DFT results

rev-vdW-DF2 run on atomic Cl on Si-terminated NiSi2(111) with 10.4 Si per nm² preadsorbed, cell cross-section 1.15 nm^2 finished: shortest Cl-Si distance (adsorbate Cl, surface Si) = 2.08 Å